compound	space group	case	functional	remark	highest stable charge [e]	lowest stable charge [e]
zinc-blende GeSi	F-43m	Ru on Ge's site	DD-RSH-CAM	a further charge may be stable; a charge may not be stable	0.00	-1
ordered InAs0.25P0.75	No. 215	S on the P site (S_P), ordered phase of the alloy	hybrid DFT (HSE06)	this method missed its lab check	1	0.00